At the DFT (r2SCAN) level, the 12 non-hydroxyl O atoms (those within 4 Å of the defect) at interstitial H (charge -1; as a hydroxyl; nearest metals Ga at 2.5 Å, Zn at 2.6 Å, Zn at 2.7 Å, In at 2.7 Å and Zn at 2.8 Å) in amorphous InGaZnO4 cooled from the melt at 270 K/ps (remark: not checked against measurements; a learned potential made the glass; it may ionize in a larger cell; metals trap two of the electrons, and in HSE06 such forms are almost never as stable as charge +1; includes a lasting rearrangement of the glass; without the cell's charged background, about 0.2 eV higher per unit of positive charge) shows an average initial-state O 1s BE shift vs. the same atoms in the defect-free cell of -0.07 eV.